compound  space group  case  theory  result
C15 TiCo2  Fd-3m  +3% biaxial strain in the (110) plane  r2SCAN  lowest ω_opt(Γ) (< 0 if imaginary) -71.94 cm^-1
MgIn2SeS3  P1  +3.6% uniaxial strain along [100], other dimensions held  PBEsol  lowest ω_opt(Γ) (< 0 if imaginary) 74.95 cm^-1; one-third of the trace of the high-frequency dielectric tensor 5.742; long-wavelength refractive index n∞ averaged over polarisation directions 2.396
monoclinic Ag2CuAl  P2/m  -  HSE06  lowest ω_opt(Γ) (< 0 if imaginary) 43.51 cm^-1
trigonal TaWSi2C4  P3m1  -  HSE06  lowest ω_opt(Γ) (< 0 if imaginary) 76.65 cm^-1
RbScGeCl6  P312  -2.25% biaxial strain in the (10-10) plane, other dimensions held  HSE06  lowest ω_opt(Γ) (< 0 if imaginary) 12.14 cm^-1
cubic aluminum niobate  F-43m  -  B1WC  lowest ω_opt(Γ) (< 0 if imaginary) 51.06 cm^-1
trigonal TaSi4C4Sn  P3m1  -  PET-OMat-S (machine-learned potential)  lowest ω_opt(Γ) (< 0 if imaginary) 30.14 cm^-1
Ca4BiTe2Br  I4/mmm  at 0.5 GPa  PBEsol  lowest ω_opt(Γ) (< 0 if imaginary) 48.64 cm^-1
rhombohedral Pb3Sn2S4Se  R3m  -0.8% biaxial strain parallel to (0001)  r2SCAN  lowest ω_opt(Γ) (< 0 if imaginary) -36.54 cm^-1
tetragonal Au2InGaS4  I-4  -  MACE-MPA-0 (machine-learned potential)  lowest ω_opt(Γ) (< 0 if imaginary) -29.34 cm^-1
orthorhombic cyanogen  Pbca  pressurized to 2 GPa  HSE06+D3  lowest ω_opt(Γ) (< 0 if imaginary) 58.59 cm^-1
tetragonal LiFeBr4  I-4  -  HSE06  lowest ω_opt(Γ) (< 0 if imaginary) 30.25 cm^-1